Simulation summary

r2SCAN meta-GGA gives Er9Fe10Ge10 (space group Immm) a minimum Fe–Fe interatomic distance of 2.48 angstrom, a minimum iron–germanium bond distance d_min of 2.49 angstrom, a minimum Ge–Ge interatomic distance of 2.70 angstrom and a minimum erbium–germanium bond distance d_min of 2.80 angstrom.
r2SCAN meta-GGA gives CuMnSb2 (space group P-3m1, trigonal) a minimum manganese–copper bond distance d_min of 2.73 angstrom and a minimum manganese–antimony bond distance d_min of 2.74 angstrom.
r2SCAN meta-GGA predicts that PdPt7Bi2Sb2 (space group I4/mmm) has a minimum platinum–antimony bond distance d_min of 2.60 angstrom, a minimum platinum–bismuth bond distance d_min of 2.79 angstrom and a minimum palladium–platinum bond distance d_min of 2.81 angstrom.
r2SCAN meta-GGA gives AlB2Co5Ti2 (space group P4/mbm, tetragonal) a minimum cobalt–boron bond distance d_min of 2.03 angstrom, a minimum cobalt–aluminum bond distance d_min of 2.44 angstrom and a minimum titanium–boron bond distance d_min of 2.44 angstrom.
r2SCAN+U+rVV10 gives Cs5V2Cl12 (space group P-1) a minimum vanadium–chlorine bond distance d_min of 2.26 angstrom and a minimum cesium–chlorine bond distance d_min of 3.32 angstrom.
r2SCAN meta-GGA gives Au5BiMg (space group P4/mmm, tetragonal) a minimum Au–Au interatomic distance of 2.86 angstrom, a minimum magnesium–gold bond distance d_min of 2.86 angstrom and a minimum gold–bismuth bond distance d_min of 3.04 angstrom.
r2SCAN+rVV10 predicts that Cl2Cs2F4Se (space group I4/mmm, tetragonal) has a minimum selenium–fluorine bond distance d_min of 1.94 angstrom, a minimum selenium–chlorine bond distance d_min of 2.44 angstrom and a minimum cesium–fluorine bond distance d_min of 3.27 angstrom.
r2SCAN meta-GGA predicts that TaNbB2 (space group Amm2) has a minimum B–B interatomic distance of 1.89 angstrom, a minimum niobium–boron bond distance d_min of 2.40 angstrom and a minimum tantalum–boron bond distance d_min of 2.40 angstrom.
r2SCAN meta-GGA gives Ge2IrRu (space group Pmc2_1, orthorhombic) a minimum ruthenium–germanium bond distance d_min of 2.47 angstrom and a minimum iridium–germanium bond distance d_min of 2.50 angstrom.
r2SCAN meta-GGA predicts that Ba2IrPtZn6 (space group Fm-3m) has a minimum iridium–zinc bond distance d_min of 2.43 angstrom, a minimum platinum–zinc bond distance d_min of 2.45 angstrom and a minimum barium–zinc bond distance d_min of 3.45 angstrom.
r2SCAN meta-GGA predicts that B5H2KO9 (space group P2_1/c, monoclinic) has a minimum hydrogen–oxygen bond distance d_min of 0.97 angstrom, a minimum boron–oxygen bond distance d_min of 1.34 angstrom and a minimum potassium–oxygen bond distance d_min of 2.67 angstrom.
r2SCAN meta-GGA predicts that La2MnAgC (space group P4/mmm) has a minimum manganese–carbon bond distance d_min of 1.97 angstrom, a minimum lanthanum–carbon bond distance d_min of 2.68 angstrom and a minimum lanthanum–silver bond distance d_min of 3.33 angstrom.